First-principles data

With PBEsol, we obtain for a (010) slab of lapieite (NiCuSbS₃) (3.7 Å film) a CBM depth below vacuum of 5.1 eV. With MS1, we obtain for a neutral Pb vacancy (next to 2 S, 1 Se and 3 Te) in Pb4SSeTe2 (P2/m) (32-atom cell, from the pure elements) (remark: doubtful: it includes the strain energy of another functional's geometry) a defect formation energy of 2.1 eV. With r2SCAN, we obtain for Re substituting for Si in stishovite (SiO2) (P42/mnm) (1 in 16) a M_tot per cell of 1 μB. With PET-OMAD-S (machine-learned potential), we obtain for a (001) slab of tetragonal SnCu₄Au₄ (I4/m) (8.7 Å film) a surface energy of 1.0 J/m2.